According to r2SCAN meta-GGA, a Pb_{Mg} center in MgAl₂O₄ spinel has a d_min(Pb–O), q = +2 of 2.01 Å and a Pb displacement from the ideal lattice site, charge state +2 of 0.01 Å.